Relaxed structures from a DFT study of these cases:
- a regular Si-Si bond with added NH near the interface of Si4O5N2 on Si(001)
- a regular Si-Si bond near the interface of Si4O5N2 on Si(001)

They can include metastable forms and reference structures, such as a clean host or a free molecule. Learned potentials proposed many of the starting structures, and made any amorphous part.

A periodic cell (H7N23O54Si154, charge -2), relaxed in r2SCAN:
238
Lattice="11.5491 0 0 0 11.5491 0 -0.5436 -0.5228 28.8671" pbc="T T T"
N 6.326 2.577 0.056
O 10.932 7.283 0.173
O 0.381 11.378 0.233
O 3.288 11.369 0.249
H 6.929 1.882 0.474
Si 9.297 3.852 0.456
Si 10.284 11.433 0.471
Si 2.229 3.572 0.634
O 5.198 6.049 0.595
Si 4.596 7.555 0.641
Si 4.931 11.329 0.592
Si 9.479 7.459 1.01
Si 2.286 7.595 0.987
Si 5.11 3.222 1.054
Si 1.831 11.376 1.067
Si 9.463 1.794 1.763
O 5.53 8.118 1.846
Si 9.539 9.602 1.944
Si 1.755 5.535 1.983
Si 5.446 5.266 2.066
Si 1.777 1.842 2.206
Si 9.29 5.5 2.173
Si 1.806 9.445 2.333
Si 5.522 9.724 2.252
Si 5.299 1.39 2.364
Si 7.492 1.737 3.289
Si 11.275 1.86 3.366
Si 7.35 5.627 3.432
Si 11.339 5.551 3.37
Si 7.599 9.676 3.372
Si 3.591 5.577 3.494
Si 11.328 9.464 3.49
Si 3.662 9.605 3.711
Si 3.51 1.71 3.764
Si 7.475 7.636 4.708
Si 7.55 -0.059 4.828
Si 7.441 3.668 4.753
Si 11.321 3.707 4.828
Si 11.312 7.494 4.782
Si 11.32 11.451 4.773
Si 3.627 3.722 4.942
Si 3.653 7.542 4.856
Si 3.556 11.41 5.125
Si 9.381 7.543 6.136
Si 9.443 -0.108 6.198
Si 1.671 3.699 6.243
Si 5.588 3.69 6.227
Si 9.372 3.711 6.16
Si 1.688 7.538 6.174
Si 5.601 7.569 6.173
Si 5.614 11.428 6.229
Si 1.584 11.408 6.299
Si 5.601 5.642 7.549
Si 9.393 5.639 7.534
Si 9.414 9.48 7.512
Si 1.679 1.787 7.613
Si 5.585 1.775 7.593
Si 9.423 1.801 7.563
Si 1.695 5.64 7.576
Si 1.65 9.45 7.562
Si 5.577 9.484 7.554
Si 3.639 1.756 8.922
Si 7.504 1.765 8.938
Si 3.655 5.641 8.918
Si 7.499 5.639 8.94
Si 11.316 5.639 8.937
Si 3.609 9.489 8.881
Si 7.504 9.492 8.91
Si 11.309 9.476 8.932
Si 11.325 1.784 8.965
Si 3.628 -0.167 10.29
Si 7.494 -0.157 10.322
Si 11.342 -0.155 10.324
Si 3.655 3.682 10.263
Si 7.494 3.688 10.272
Si 11.352 3.701 10.305
Si 3.628 7.592 10.272
Si 7.504 7.585 10.284
Si 11.338 7.583 10.299
Si 9.409 3.646 11.621
Si 1.748 3.657 11.642
Si 5.572 3.688 11.626
Si 9.428 7.606 11.642
Si 5.558 7.657 11.612
Si 1.735 -0.168 11.692
Si 5.537 -0.16 11.663
Si 9.425 -0.153 11.69
Si 1.72 7.561 11.663
Si 9.457 5.613 12.853
Si 5.519 5.693 12.852
Si 5.542 1.76 13.016
Si 1.738 5.588 12.969
Si 1.733 1.755 13.068
Si 9.422 1.761 13.064
Si 1.786 9.464 13.08
Si 5.595 9.524 13.114
Si 9.424 9.495 13.085
Si 7.493 5.768 14.059
Si -0.23 5.44 14.259
Si 3.679 5.675 14.322
Si -0.199 1.71 14.45
Si 7.459 1.726 14.392
Si 3.663 1.812 14.45
Si -0.167 9.419 14.404
Si 3.693 9.457 14.537
Si 7.535 9.618 14.531
Si 7.311 3.856 15.308
Si -0.134 7.367 15.536
Si 7.51 7.541 15.606
Si -0.195 -0.239 15.816
Si 3.733 -0.104 15.829
Si -0.269 3.616 15.842
Si 3.604 3.806 15.759
Si 3.721 7.474 15.889
Si 7.618 -0.023 16.06
Si 9.065 3.857 16.752
Si 5.613 4.44 16.822
Si 9.477 7.087 16.773
Si 1.673 6.878 16.935
Si 1.741 0.167 17.035
Si 5.769 6.785 16.964
H 1.711 1.663 17.085
Si 1.693 4.379 17.064
Si 5.586 -0.052 17.315
N 9.288 5.428 17.421
Si 9.678 -0.04 17.477
O 8.311 2.766 17.807
O 1.363 7.847 18.248
O 5.376 10.105 18.236
O 6.034 3.943 18.376
N 9.778 7.633 18.423
O 10.245 1.116 18.544
N 5.663 1.329 18.45
O 6.282 6.963 18.53
O 9.479 10.243 18.488
Si 6.906 2.595 18.62
O 1.976 3.708 18.557
Si 9.716 6.004 18.944
Si 1.851 -0.066 19.368
Si 9.392 8.933 19.426
O 11.147 5.44 19.467
N 3.568 -0.114 19.639
O 3.421 8.66 19.584
Si 4.437 9.93 19.569
Si 1.811 8.368 19.699
Si 4.552 1.308 19.803
Si 7.152 7.046 19.892
Si 10.877 1.317 20.037
N 1.055 1.478 19.967
Si 1.932 3.029 20.027
N 7.806 8.654 20.024
O 7.412 2.311 20.128
N 8.508 5.913 20.132
N 1.194 9.983 20.085
N 3.494 2.519 20.574
O 1.374 7.091 20.696
O 7.563 -0.313 20.829
Si 0.465 5.69 20.82
O 10.371 9.02 20.778
O 5.418 9.691 20.837
O 10.606 -0.007 20.921
O 10.162 2.5 20.899
O 1.345 4.285 20.984
H 6.173 6.814 20.956
Si 7.025 9.73 21.081
Si -0.106 10.191 21.195
Si 7.058 1.178 21.251
N 5.377 1.156 21.366
Si 9.044 5.63 21.732
N 10.779 5.845 22.042
H 2.909 0.522 22.095
Si 3.883 1.615 22.077
O 8.642 4.145 22.234
Si 9.275 2.663 22.268
O 8.02 1.642 22.469
O 8.131 6.676 22.563
O 7.344 9.253 22.613
O 0.508 10.377 22.698
Si 7.262 7.795 23.317
O 5.671 7.417 23.367
O 3.932 2.071 23.646
O 10.213 2.448 23.56
H 1.357 4.739 23.723
Si 11.007 6.119 23.733
O 10.856 7.703 24.093
Si 1.005 10.895 24.179
H 7.088 4.39 24.319
N 0.911 5.419 24.325
O 3.262 8.104 24.323
O 2.503 -0.048 24.354
O 9.689 5.495 24.463
O 0.088 0.578 24.672
Si 4.736 7.519 24.685
Si 3.596 1.029 24.898
Si 10.492 1.675 24.95
N 7.874 7.709 24.913
N 0.915 9.478 25.133
N 7.141 4.94 25.164
O 4.901 0.155 25.278
Si 8.431 6.058 25.321
O 4.625 6.029 25.359
Si 10.954 8.728 25.355
O 9.839 9.887 25.419
O 9.218 0.88 25.529
Si 2.244 8.507 25.546
N 5.413 8.609 25.823
N 7.313 10.489 25.916
O 10.909 2.794 26.028
Si 1.424 5.529 25.978
Si 7.099 8.792 26.013
O 3.152 1.921 26.174
Si 5.765 5.17 26.16
O 1.878 7.067 26.204
Si 8.918 10.988 26.196
O 2.563 4.454 26.411
Si 5.989 -0.092 26.474
O 3.01 9.395 26.643
O 6.724 1.344 26.678
O 10.935 7.903 26.738
N 5.173 3.683 26.784
N 8.921 6.143 26.942
N 0.068 5.254 27.01
Si 3.489 3.268 27.065
Si 4.51 9.15 27.175
Si -0.318 3.614 27.38
O 6.333 6.069 27.393
Si 10.508 6.498 27.442
Si 6.397 2.694 27.518
O 7.515 8.388 27.532
N 5.152 10.638 27.823
O 9.196 11.018 27.796
Si 7.676 6.804 27.945
O 7.752 3.452 27.995
O 0.887 2.812 28.081
O 4.433 7.939 28.228
O 10.144 3.635 28.55
H 1.225 7.333 28.5
N 3.271 3.015 28.78

A periodic cell (H7N23O54Si154), relaxed in r2SCAN:
238
Lattice="11.5491 0 0 0 11.5491 0 -0.5436 -0.5228 28.8671" pbc="T T T"
O 10.88 7.26 0.129
O 3.31 11.337 0.337
O 0.398 11.355 0.345
Si 5.145 4.453 0.412
Si 9.318 3.821 0.54
Si 4.528 7.493 0.495
Si 4.953 11.327 0.526
Si 10.301 11.41 0.54
H 6.505 1.375 0.594
Si 2.255 3.571 0.595
Si 9.435 7.418 0.968
Si 2.272 7.549 1.035
N 5.616 1.275 1.077
Si 1.862 11.345 1.148
O 5.6 8.004 1.618
Si 9.607 1.794 1.861
Si 1.823 5.48 2.045
Si 9.554 9.536 1.963
Si 1.928 1.84 2.225
Si 9.364 5.484 2.217
Si 5.547 9.584 2.185
Si 1.827 9.392 2.378
Si 5.666 2.095 2.624
Si 5.543 4.502 2.639
Si 11.433 1.85 3.424
Si 11.407 5.513 3.429
Si 7.599 9.574 3.373
Si 7.782 1.754 3.529
Si 11.348 9.414 3.515
Si 3.615 5.416 3.618
Si 7.484 5.468 3.569
Si 3.738 9.453 3.692
Si 3.684 1.721 3.764
Si 7.509 7.547 4.735
Si 11.373 7.454 4.817
Si 11.398 11.41 4.783
Si 11.409 3.674 4.904
Si 3.733 7.43 4.889
Si 7.627 11.381 4.864
Si 7.667 3.621 4.989
Si 3.693 11.335 5.035
Si 3.63 3.624 5.105
Si 1.755 7.473 6.196
Si 5.659 7.502 6.22
Si 9.435 7.478 6.162
Si 1.71 11.365 6.246
Si 5.688 11.37 6.246
Si 9.526 11.368 6.225
Si 5.669 3.631 6.29
Si 9.544 3.662 6.345
Si 1.702 3.635 6.377
Si 1.732 9.418 7.547
Si 9.486 9.418 7.546
Si 5.644 1.707 7.631
Si 9.503 1.701 7.642
Si 1.748 5.609 7.647
Si 5.668 5.589 7.608
Si 9.478 5.621 7.631
Si 5.639 9.433 7.58
Si 1.727 1.686 7.66
Si -0.156 9.43 8.939
Si 7.565 9.445 8.932
Si 3.666 9.451 8.891
Si -0.155 1.688 9.03
Si 3.694 1.702 8.95
Si 7.559 1.706 8.977
Si -0.162 5.624 9.017
Si 3.714 5.602 8.96
Si 7.56 5.598 8.993
Si -0.152 3.644 10.322
Si 3.697 3.634 10.282
Si 7.54 3.638 10.299
Si -0.145 7.567 10.345
Si 3.676 7.566 10.289
Si 7.551 7.552 10.316
Si 3.672 11.334 10.31
Si 7.541 11.341 10.349
Si -0.152 11.315 10.371
Si 5.611 3.649 11.645
Si 9.454 3.605 11.637
Si 5.599 7.635 11.637
Si 5.577 -0.199 11.683
Si 9.467 -0.201 11.716
Si 1.789 3.62 11.661
Si 1.776 7.536 11.704
Si 9.475 7.584 11.669
Si 1.787 11.334 11.725
Si 9.491 5.579 12.856
Si 5.546 5.663 12.859
Si 5.571 1.725 13.031
Si 1.77 5.552 12.983
Si 1.759 1.722 13.081
Si 9.453 1.726 13.074
Si 1.824 9.434 13.123
Si 5.625 9.496 13.138
Si 9.453 9.464 13.114
Si 7.524 5.746 14.049
Si -0.205 5.41 14.26
Si 3.705 5.644 14.323
Si 7.487 1.698 14.392
Si -0.142 9.398 14.423
Si -0.175 1.684 14.455
Si 3.684 1.786 14.453
Si 7.559 9.606 14.54
Si 3.727 9.438 14.558
Si 7.325 3.832 15.291
Si -0.123 7.338 15.533
Si 7.524 7.524 15.592
Si -0.18 -0.255 15.824
Si 3.742 -0.119 15.837
Si -0.264 3.59 15.846
Si 3.612 3.782 15.761
Si 3.733 7.449 15.882
Si 7.624 -0.03 16.072
Si 9.064 3.84 16.75
Si 5.62 4.428 16.802
Si 9.482 7.066 16.767
Si 5.772 6.778 16.944
Si 1.682 6.862 16.934
Si 1.749 0.167 17.034
H 1.736 1.666 17.039
Si 1.697 4.358 17.066
Si 5.585 -0.052 17.324
N 9.275 5.412 17.403
Si 9.681 -0.046 17.478
O 8.299 2.748 17.787
O 1.368 7.842 18.224
O 5.363 10.102 18.225
N 5.65 1.34 18.434
O 6.038 3.952 18.353
N 9.763 7.62 18.404
O 10.235 1.121 18.526
O 6.257 6.969 18.502
O 9.477 10.226 18.458
Si 6.897 2.598 18.613
O 1.967 3.702 18.553
Si 9.683 5.993 18.937
Si 1.834 -0.058 19.365
O 11.118 5.425 19.439
Si 9.375 8.923 19.409
N 3.552 -0.109 19.616
O 3.405 8.663 19.574
Si 4.419 9.934 19.562
Si 1.796 8.37 19.685
Si 4.531 1.317 19.787
Si 7.115 7.06 19.875
Si 10.85 1.321 20.035
N 1.029 1.481 19.96
Si 1.905 3.033 20.03
N 7.783 8.663 19.993
N 1.169 9.984 20.048
O 7.393 2.337 20.121
N 8.457 5.914 20.105
N 3.471 2.524 20.558
O 1.341 7.093 20.668
O 7.546 -0.287 20.766
Si 0.424 5.697 20.798
O 10.355 9.01 20.752
O 5.406 9.705 20.823
O 10.569 -0.017 20.887
O 10.134 2.498 20.901
H 6.125 6.835 20.927
O 1.302 4.29 20.971
Si 7.016 9.758 21.046
Si 7.035 1.189 21.231
Si -0.13 10.189 21.161
N 5.355 1.16 21.343
Si 8.985 5.651 21.711
N 10.716 5.893 21.989
H 2.892 0.517 22.067
Si 3.86 1.615 22.056
O 8.601 4.162 22.216
Si 9.233 2.677 22.263
O 7.984 1.646 22.458
O 8.083 6.717 22.535
O 7.355 9.313 22.58
O 0.503 10.39 22.647
O 5.632 7.508 23.291
Si 7.229 7.859 23.287
O 3.903 2.07 23.619
O 10.143 2.467 23.573
H 1.216 4.806 23.673
Si 10.923 6.226 23.665
O 10.723 7.805 24.02
Si 0.967 10.907 24.134
H 7.111 4.425 24.213
N 0.833 5.555 24.237
O 2.482 -0.068 24.318
O 3.192 8.142 24.254
O 9.638 5.568 24.419
O 0.022 0.572 24.616
Si 4.681 7.58 24.597
Si 3.548 1.035 24.863
Si 10.462 1.69 24.949
N 7.814 7.792 24.895
N 7.099 5.003 25.041
N 0.827 9.498 25.084
O 4.903 0.29 25.345
O 4.573 6.084 25.252
Si 8.371 6.123 25.265
Si 10.861 8.775 25.323
Si 2.164 8.534 25.472
O 9.755 9.938 25.47
O 9.192 0.951 25.636
N 5.349 8.663 25.753
Si 1.33 5.592 25.885
O 10.981 2.805 25.983
Si 5.707 5.185 26.007
Si 7.027 8.872 26.011
N 7.249 10.605 26.041
O 2.98 1.919 26.093
O 2.445 4.459 26.165
O 1.821 7.108 26.173
Si 8.879 11.046 26.28
O 2.919 9.471 26.536
Si 5.877 -0.035 26.617
N 5.073 3.687 26.56
O 10.875 7.9 26.679
Si 3.369 3.316 26.841
N 8.861 6.16 26.892
N 0.029 5.264 26.978
Si 4.393 9.152 27.079
O 6.297 6.033 27.284
O 6.299 1.355 27.35
Si -0.362 3.626 27.351
Si 10.451 6.498 27.391
O 7.415 8.386 27.521
Si 6.053 2.906 27.833
N 5.054 10.551 27.798
Si 7.606 6.793 27.885
O 9.211 11.039 27.876
O 4.233 7.974 28.136
O 0.734 2.783 28.183
O 7.535 3.344 28.334
O 9.969 3.67 28.388
N 3.191 3.186 28.581
H 1.164 7.213 28.554
O 4.373 5.5 28.863

A periodic cell (H7N23O54Si154, charge -2), relaxed in r2SCAN:
238
Lattice="11.5491 0 0 0 11.5491 0 -0.5436 -0.5228 28.8671" pbc="T T T"
O 10.889 7.273 0.14
Si 9.204 4.044 0.266
O 0.454 11.164 0.261
O 3.337 11.264 0.322
O 5.169 6.036 0.542
N 9.284 2.401 0.601
Si 4.582 7.546 0.613
Si 10.371 11.161 0.578
Si 4.98 11.264 0.649
Si 2.18 3.571 0.662
Si 5.189 3.294 0.777
Si 9.441 7.348 0.995
Si 2.29 7.564 1.014
Si 1.88 11.277 1.12
O 5.589 8.076 1.775
Si 9.574 1.407 1.982
Si 5.472 5.232 1.995
Si 1.814 5.509 2.037
Si 9.565 9.414 2.004
Si 5.513 1.475 2.111
Si 1.839 1.784 2.189
Si 9.377 5.391 2.173
Si 5.576 9.648 2.286
Si 1.858 9.376 2.412
Si 7.578 1.622 3.331
Si 11.397 1.784 3.441
Si 7.397 5.533 3.386
Si 11.402 5.498 3.399
Si 7.634 9.589 3.418
Si 3.674 5.543 3.5
Si 11.371 9.385 3.537
Si 3.707 1.702 3.593
Si 3.737 9.525 3.748
Si 7.485 3.592 4.745
Si 7.513 7.534 4.708
Si 11.356 7.425 4.821
Si 11.378 11.381 4.811
Si 3.704 3.655 4.901
Si 11.384 3.655 4.856
Si 3.717 7.477 4.891
Si 7.561 11.405 4.875
Si 3.659 11.425 5.035
Si 9.412 7.484 6.149
Si 5.639 3.643 6.224
Si 1.753 3.658 6.231
Si 9.413 3.664 6.158
Si 1.743 7.486 6.19
Si 5.656 7.505 6.199
Si 9.481 11.399 6.21
Si 1.69 11.386 6.259
Si 5.641 11.375 6.26
Si 9.423 5.586 7.543
Si 1.714 9.428 7.539
Si 9.442 9.435 7.516
Si 1.727 1.75 7.602
Si 5.619 1.737 7.6
Si 9.452 1.761 7.569
Si 1.749 5.59 7.583
Si 5.635 5.583 7.565
Si 5.608 9.43 7.571
Si 3.673 1.729 8.927
Si 7.534 1.737 8.944
Si 3.693 5.61 8.934
Si 11.356 5.603 8.93
Si 3.643 9.452 8.891
Si 7.537 9.464 8.917
Si 11.358 9.459 8.907
Si 11.364 1.756 8.953
Si 7.531 5.603 8.95
Si -0.186 -0.18 10.313
Si 7.514 -0.182 10.323
Si -0.174 3.671 10.299
Si 3.676 3.652 10.272
Si 7.514 3.658 10.28
Si -0.179 7.563 10.277
Si 3.646 7.564 10.281
Si 7.524 7.557 10.285
Si 3.649 11.355 10.289
Si 1.763 3.644 11.642
Si 9.431 3.63 11.616
Si 5.59 3.672 11.631
Si 5.577 7.647 11.614
Si 9.456 7.599 11.627
Si 1.75 -0.181 11.688
Si 5.555 -0.173 11.663
Si 9.446 -0.164 11.684
Si 1.734 7.55 11.664
Si 9.47 5.605 12.837
Si 5.527 5.682 12.849
Si 5.547 1.748 13.017
Si 1.74 5.579 12.965
Si 1.734 1.745 13.064
Si 9.428 1.751 13.059
Si 1.784 9.457 13.079
Si 5.601 9.517 13.115
Si 9.432 9.488 13.08
Si 7.505 5.771 14.044
Si -0.229 5.44 14.254
Si 3.68 5.674 14.312
Si -0.2 1.714 14.446
Si 7.464 1.727 14.387
Si 3.663 1.815 14.442
Si -0.168 9.426 14.407
Si 3.691 9.463 14.529
Si 7.54 9.626 14.525
Si 7.306 3.86 15.293
Si -0.145 7.368 15.528
Si 7.507 7.546 15.59
Si -0.211 -0.226 15.816
Si 3.719 -0.096 15.82
Si -0.282 3.622 15.84
Si 3.591 3.81 15.752
Si 3.71 7.48 15.872
Si 7.608 -0.014 16.06
Si 9.049 3.867 16.748
Si 5.6 4.459 16.797
Si 9.466 7.094 16.766
Si 5.756 6.803 16.942
Si 1.665 6.884 16.921
Si 1.726 0.195 17.021
H 1.702 1.692 17.059
Si 1.679 4.39 17.057
Si 5.567 -0.03 17.306
N 9.259 5.438 17.418
Si 9.663 -0.015 17.482
O 8.287 2.778 17.799
O 1.355 7.861 18.226
O 5.348 10.131 18.227
N 5.635 1.357 18.438
O 6.014 3.973 18.355
N 9.755 7.644 18.416
O 6.254 6.993 18.509
O 9.48 10.256 18.478
O 10.209 1.138 18.564
Si 6.878 2.623 18.607
O 1.951 3.735 18.558
Si 9.672 6.018 18.944
Si 1.818 -0.034 19.35
Si 9.376 8.949 19.415
O 11.101 5.448 19.467
N 3.533 -0.086 19.627
O 3.396 8.685 19.584
Si 4.407 9.96 19.56
Si 1.786 8.392 19.678
Si 4.516 1.337 19.787
Si 7.112 7.088 19.878
N 1.019 1.507 19.968
Si 1.895 3.06 20.028
N 7.781 8.691 20.002
N 1.16 10.006 20.043
Si 10.841 1.338 20.058
O 7.37 2.367 20.124
N 8.457 5.947 20.128
N 3.462 2.549 20.567
O 1.335 7.12 20.677
O 7.539 -0.259 20.775
Si 0.419 5.724 20.813
O 10.353 9.034 20.769
O 5.397 9.732 20.821
O 10.584 0.007 20.935
O 10.124 2.51 20.937
H 6.127 6.87 20.938
O 1.299 4.316 20.984
Si 7.006 9.785 21.045
Si 7.016 1.217 21.228
Si -0.119 10.204 21.174
N 5.339 1.172 21.345
Si 8.988 5.682 21.732
N 10.723 5.917 22.023
H 2.865 0.563 22.089
Si 3.855 1.641 22.066
O 8.601 4.192 22.236
Si 9.21 2.698 22.288
O 7.949 1.679 22.465
O 8.082 6.745 22.559
O 7.338 9.342 22.583
O 0.549 10.377 22.655
O 5.635 7.53 23.337
Si 7.228 7.893 23.302
O 3.941 2.084 23.635
O 10.088 2.475 23.615
H 1.266 4.828 23.682
Si 10.944 6.229 23.705
O 10.782 7.809 24.083
Si 1.008 10.929 24.134
H 7.073 4.447 24.301
N 0.87 5.557 24.26
O 3.23 8.21 24.3
O 2.515 -0.032 24.351
O 9.633 5.594 24.442
O 0.043 0.595 24.561
Si 4.703 7.614 24.657
Si 3.576 1.079 24.905
N 7.825 7.835 24.902
Si 10.513 1.714 24.972
N 7.079 5.043 25.116
N 0.874 9.547 25.122
O 4.564 6.116 25.306
Si 8.364 6.166 25.287
O 4.912 0.325 25.425
Si 10.91 8.814 25.359
Si 2.211 8.592 25.526
O 9.795 9.975 25.459
O 9.303 0.979 25.773
N 5.378 8.703 25.807
O -0.411 2.847 25.923
Si 1.364 5.641 25.914
Si 7.058 8.908 26.036
N 7.294 10.634 26.044
O 2.993 1.992 26.104
Si 5.693 5.23 26.107
O 1.854 7.155 26.183
O 2.443 4.515 26.343
Si 8.931 11.046 26.331
O 2.97 9.479 26.628
Si 5.942 -0.002 26.662
N 5.035 3.756 26.712
O 10.903 7.99 26.742
N 0.022 5.36 26.933
N 8.855 6.268 26.897
Si 3.365 3.337 26.976
O 6.501 1.41 27.246
Si 4.455 9.176 27.169
Si -0.381 3.73 27.276
O 6.251 6.164 27.322
Si 10.449 6.569 27.4
O 7.445 8.451 27.555
Si 6.039 2.874 27.846
Si 7.6 6.852 27.92
N 5.12 10.602 27.882
O 9.225 10.946 27.931
O 9.777 3.861 28.024
O 7.322 3.78 28.22
O 4.34 7.945 28.192
O 0.612 2.941 28.263
H 1.195 7.309 28.541
H 8.687 1.323 28.619
N 3.159 3.001 28.682

A periodic cell (H7N23O54Si154, charge -1, net moment 1 μB), relaxed in r2SCAN:
238
Lattice="11.5491 0 0 0 11.5491 0 -0.5436 -0.5228 28.8671" pbc="T T T"
O 10.885 7.278 0.142
Si 9.201 4.05 0.263
O 0.442 11.173 0.282
O 3.333 11.268 0.335
O 5.164 6.04 0.545
N 9.283 2.408 0.605
Si 4.58 7.551 0.616
Si 10.357 11.162 0.578
Si 4.978 11.265 0.645
Si 2.174 3.575 0.658
Si 5.182 3.298 0.773
Si 9.436 7.35 0.989
Si 2.285 7.57 1.013
Si 1.874 11.281 1.127
O 5.579 8.073 1.791
Si 9.575 1.417 1.984
Si 5.467 5.236 1.994
Si 1.813 5.514 2.037
Si 9.561 9.413 2.007
Si 5.509 1.48 2.112
Si 1.837 1.79 2.193
Si 9.378 5.396 2.173
Si 5.569 9.649 2.288
Si 1.853 9.378 2.415
Si 7.574 1.618 3.337
Si 11.397 1.789 3.447
Si 7.396 5.535 3.383
Si 11.401 5.501 3.4
Si 7.628 9.592 3.421
Si 3.671 5.546 3.502
Si 11.366 9.388 3.539
Si 3.704 1.704 3.597
Si 3.731 9.528 3.752
Si 7.492 3.594 4.74
Si 7.51 7.535 4.704
Si 11.356 7.428 4.82
Si 11.376 11.384 4.812
Si 3.705 3.658 4.901
Si 11.386 3.66 4.859
Si 3.716 7.479 4.89
Si 7.557 11.404 4.881
Si 3.654 11.428 5.038
Si 9.411 7.485 6.145
Si 5.642 3.639 6.219
Si 1.754 3.659 6.233
Si 9.416 3.665 6.16
Si 1.742 7.487 6.189
Si 5.655 7.505 6.197
Si 9.48 11.4 6.212
Si 1.687 11.389 6.261
Si 5.637 11.374 6.26
Si 9.422 5.588 7.545
Si 1.714 9.43 7.539
Si 9.443 9.435 7.517
Si 5.622 1.736 7.601
Si 1.727 1.751 7.605
Si 9.454 1.762 7.572
Si 1.752 5.592 7.586
Si 5.642 5.583 7.564
Si 5.608 9.429 7.571
Si 3.675 1.729 8.926
Si 7.535 1.736 8.946
Si 3.697 5.608 8.931
Si 11.357 5.604 8.93
Si 3.643 9.452 8.889
Si 7.537 9.462 8.917
Si 11.359 9.457 8.906
Si 11.366 1.756 8.955
Si 7.533 5.601 8.953
Si -0.18 -0.182 10.311
Si 7.518 -0.183 10.322
Si -0.174 3.672 10.297
Si 3.679 3.652 10.27
Si 7.517 3.657 10.281
Si -0.176 7.562 10.277
Si 3.65 7.564 10.277
Si 7.526 7.557 10.286
Si 3.652 11.354 10.287
Si 1.766 3.643 11.641
Si 9.434 3.629 11.617
Si 5.593 3.67 11.633
Si 5.579 7.645 11.616
Si 9.459 7.595 11.629
Si 1.755 -0.184 11.688
Si 5.558 -0.175 11.663
Si 9.45 -0.167 11.683
Si 1.737 7.546 11.665
Si 9.473 5.602 12.839
Si 5.529 5.681 12.851
Si 5.552 1.745 13.018
Si 1.744 5.575 12.966
Si 1.737 1.743 13.062
Si 9.433 1.749 13.057
Si 1.789 9.454 13.082
Si 5.606 9.515 13.115
Si 9.438 9.486 13.078
Si 7.508 5.769 14.043
Si -0.226 5.435 14.252
Si 3.683 5.67 14.311
Si -0.195 1.71 14.443
Si 7.469 1.722 14.384
Si 3.664 1.81 14.439
Si -0.165 9.422 14.406
Si 3.698 9.459 14.529
Si 7.546 9.624 14.521
Si 7.313 3.857 15.288
Si -0.14 7.363 15.527
Si 7.514 7.546 15.588
Si -0.203 -0.229 15.816
Si 3.722 -0.099 15.82
Si -0.279 3.615 15.839
Si 3.594 3.806 15.75
Si 3.717 7.475 15.87
Si 7.611 -0.014 16.062
Si 9.051 3.863 16.749
Si 5.604 4.454 16.794
Si 9.471 7.087 16.77
Si 5.762 6.803 16.941
Si 1.67 6.882 16.923
Si 1.731 0.19 17.024
H 1.714 1.688 17.045
Si 1.683 4.382 17.061
Si 5.568 -0.031 17.31
N 9.263 5.433 17.417
Si 9.668 -0.021 17.483
O 8.287 2.769 17.79
O 1.359 7.856 18.224
O 5.346 10.126 18.22
O 6.019 3.97 18.348
N 5.635 1.356 18.434
N 9.758 7.639 18.413
O 6.258 6.989 18.505
O 9.482 10.247 18.468
O 10.214 1.135 18.556
Si 6.88 2.619 18.607
O 1.954 3.728 18.556
Si 9.674 6.014 18.947
Si 1.821 -0.037 19.355
Si 9.377 8.944 19.415
O 11.104 5.445 19.464
N 3.536 -0.088 19.621
O 3.399 8.682 19.577
Si 4.408 9.957 19.557
Si 1.788 8.388 19.68
Si 4.517 1.335 19.788
Si 7.113 7.085 19.879
N 1.02 1.503 19.965
Si 1.897 3.056 20.032
N 7.782 8.688 19.998
N 1.162 10.003 20.041
Si 10.842 1.335 20.057
O 7.374 2.364 20.12
N 8.457 5.944 20.126
N 3.463 2.546 20.566
O 1.336 7.116 20.674
O 7.541 -0.261 20.767
Si 0.42 5.721 20.815
O 10.355 9.03 20.765
O 5.4 9.73 20.816
O 10.583 0.001 20.926
O 10.125 2.508 20.933
H 6.123 6.868 20.934
O 1.299 4.312 20.982
Si 7.009 9.783 21.043
Si 7.02 1.214 21.227
Si -0.119 10.201 21.174
N 5.343 1.171 21.343
Si 8.987 5.681 21.733
N 10.722 5.917 22.022
H 2.871 0.559 22.088
Si 3.859 1.639 22.067
O 8.601 4.189 22.233
Si 9.212 2.697 22.286
O 7.954 1.675 22.463
O 8.078 6.744 22.557
O 7.34 9.341 22.579
O 0.548 10.378 22.654
O 5.633 7.535 23.337
Si 7.226 7.895 23.301
O 3.942 2.084 23.635
O 10.091 2.477 23.613
H 1.259 4.824 23.687
Si 10.942 6.231 23.704
O 10.779 7.811 24.085
Si 1.006 10.93 24.134
H 7.068 4.449 24.302
N 0.868 5.56 24.261
O 3.228 8.216 24.302
O 2.514 -0.03 24.351
O 9.63 5.595 24.441
O 0.041 0.595 24.561
Si 4.699 7.618 24.656
Si 3.573 1.08 24.905
N 7.823 7.837 24.901
Si 10.512 1.715 24.97
N 7.076 5.044 25.118
N 0.872 9.55 25.124
O 4.56 6.12 25.306
Si 8.361 6.168 25.285
O 4.909 0.328 25.429
Si 10.908 8.816 25.36
Si 2.208 8.594 25.528
O 9.792 9.977 25.464
O 9.302 0.984 25.775
N 5.376 8.705 25.808
O -0.41 2.848 25.923
Si 1.361 5.644 25.914
Si 7.057 8.911 26.035
N 7.292 10.638 26.046
O 2.99 1.994 26.105
Si 5.689 5.235 26.105
O 1.852 7.157 26.186
O 2.437 4.518 26.348
Si 8.928 11.051 26.33
O 2.966 9.478 26.635
Si 5.94 0.002 26.662
N 5.03 3.76 26.715
O 10.901 7.994 26.745
N 0.019 5.363 26.936
N 8.851 6.27 26.897
Si 3.36 3.339 26.972
Si 4.453 9.179 27.168
O 6.497 1.414 27.254
Si -0.386 3.733 27.273
O 6.244 6.166 27.325
Si 10.445 6.573 27.398
O 7.442 8.455 27.556
Si 6.035 2.88 27.843
Si 7.595 6.855 27.914
N 5.116 10.606 27.885
O 9.217 10.955 27.935
O 9.769 3.863 28.018
O 7.312 3.787 28.234
O 4.344 7.955 28.203
O 0.597 2.943 28.271
H 1.191 7.311 28.54
H 8.687 1.328 28.624
N 3.151 3.003 28.683
